HfZr2VS8 (P-4m2) was studied in PBE, where its magnetic moment equals 0.08 μB/atom.
Within PBEsol, TlBiSe2 (R-3m) (+1% biaxial strain in the (0001) plane) is found to have a strain normal to the (0001) plane of -1.161 %.
An ultrathin sheet of InGa5Te6 was studied in r2SCAN+D3(BJ), where its hole mass (harmonic mean over directions) equals 0.380 m_e.
PbSiGe2 (P-4m2) (constrained to the SnSiGe2 lattice) was studied in SevenNet-l3i5 (machine-learned potential), where its bulk modulus equals 82 GPa.